Simulation summary

Compound & Symmetry & Case & experiment & Theory & Remark & Result \\
\hline
NaTaN$_{2}$ & #166 & - & - & LDA & - & hole eff. mass (directional harmonic avg.) 0.340 m_0 \\
wurtzite BP & P63mc & at 2 GPa & - & r²SCAN & - & hole eff. mass (directional harmonic avg.) 0.344 m_0 \\
trigonal Mg$_{3}$Sb$_{2}$ & - & (0001) in-plane biaxial strain of -1.5% & unstrained Mg3Sb2 (hexagonal, P-3m1): hole mass 0.57 m_e (density-of-states) & PBEsol & doubtful: the gap is so narrow that the bands may be inverted & hole eff. mass (directional harmonic avg.) 0.179 m_0 \\
cubic InP & #216 & - & hole mass 0.56 m_e (300 K) & PBEsol & - & hole eff. mass (directional harmonic avg.) 0.110 m_0 \\
YAlN$_{2}$ & #156 & - & - & PBEsol+SOC & - & hole eff. mass (directional harmonic avg.) 1.952 m_0 \\
GaAl$_{2}$P$_{3}$ & #119 & +0.8% [001] uniaxial strain & - & PBEsol & - & hole eff. mass (directional harmonic avg.) 0.310 m_0; energy relative to the unstrained structure 0.340 meV/atom; uniaxial normal stress (compression negative) 0.710 GPa \\
Ga$_{2}$AlP$_{2}$Sb & #8 & - & - & vdW-DF & doubtful & hole eff. mass (directional harmonic avg.) 0.144 m_0 \\
wurtzite BeO & #186 & - & - & LDA (VWN) & - & hole eff. mass (directional harmonic avg.) 1.040 m_0 \\
ScYGaN3 & P3m1 & on the lattice of ScInGaN3 & - & PBE & - & hole eff. mass (directional harmonic avg.) 0.613 m_0 \\
antifluorite K$_{2}$Se & - & constrained to the K$_{2}$S lattice & - & PBEsol & doubtful & hole eff. mass (directional harmonic avg.) 2.487 m_0 \\
Au$_{2}$S & #224 & 2 GPa & - & rSCAN & - & hole eff. mass (directional harmonic avg.) 0.453 m_0 \\
ordered AlP$_{0.5}$Sb$_{0.5}$ & #115 & - & - & WC & - & hole eff. mass (directional harmonic avg.) 0.236 m_0 \\
BaAlGeH & #156 & (0001) in-plane biaxial strain of -2% & - & PBEsol & doubtful & hole eff. mass (directional harmonic avg.) 0.242 m_0 \\
MgLi$_{2}$O$_{2}$ & #164 & - & - & PBE+D4 & - & hole eff. mass (directional harmonic avg.) 1.248 m_0; isotropic shear modulus μ (Hill approximation) 85.48 GPa; aggregate Young's modulus Y (VRH) 203.9 GPa; second-order elastic constant C$_{11}$ 235.5 GPa; second-order elastic constant C$_{12}$ 64.21 GPa \\
InGa$_{2}$AlP$_{4}$ & #115 & - & - & PBEsol & - & hole eff. mass (directional harmonic avg.) 0.227 m_0 \\
Ga2AlP2N & I-4m2 & - & - & PBEsol & - & hole eff. mass (directional harmonic avg.) 0.257 m_0; isotropic shear modulus μ (Hill approximation) 56.31 GPa; aggregate Young's modulus Y (VRH) 143.3 GPa; second-order elastic constant C$_{11}$ 195.3 GPa; second-order elastic constant C$_{12}$ 42.56 GPa \\